r2SCAN meta-GGA run on Mg₁₅HgTe₈S₈ (203̄) in C2 finished: surface energy γ = 0.46 J/m^2
r2SCAN+rVV10 run on Sn₁₆Sb(BF₄)₇F₂₈ (201) in Cm finished: surface energy γ = 0.21 J/m^2
r2SCAN meta-GGA run on CsBiO₂ (130) in C2/c finished: surface energy γ = 0.22 J/m^2
r2SCAN meta-GGA run on Ag₂CdSiSeS₃ (001) in Cm (remark: may be polar) finished: surface energy γ = 0.96 J/m^2
r2SCAN meta-GGA run on TaCo₂B₂ (110) in I4/mmm, no spin finished: surface energy γ = 3.40 J/m^2
r2SCAN meta-GGA run on Au₂Cd₃ (011̄2) in R3̄m (remark: perhaps lowered by a distortion) finished: surface energy γ = 0.64 J/m^2
r2SCAN meta-GGA run on NaScGe₂O₆ (221̄) in C2/c finished: surface energy γ = 1.04 J/m^2
r2SCAN meta-GGA run on Ca₃YPt₄ (116) in I4/mmm finished: surface energy γ = 1.02 J/m^2
r2SCAN meta-GGA run on CaMgPt2P2 in Pmc21, (120) surface finished: surface energy γ = 1.12 J/m^2
r2SCAN+U run on double perovskite Sr₂CoNbO₆ (110) in Fm3̄m, no spin finished: surface energy γ = 1.69 J/m^2
r2SCAN meta-GGA run on VMn2B4 in Immm, (001) surface finished: surface energy γ = 2.39 J/m^2
r2SCAN meta-GGA run on MgTe in Fm-3m, (110) surface finished: surface energy γ = 0.40 J/m^2
r2SCAN meta-GGA run on PrZnSbO (101) in P4/nmm finished: surface energy γ = 0.74 J/m^2
r2SCAN meta-GGA run on Fe₂Co (001) in Cmcm finished: surface energy γ = 2.67 J/m^2
r2SCAN meta-GGA run on CoPt₂ (001) in I4₁/amd finished: surface energy γ = 2.07 J/m^2
r2SCAN meta-GGA run on SrCa3O4 in Pm-3m, (100) surface finished: surface energy γ = 0.68 J/m^2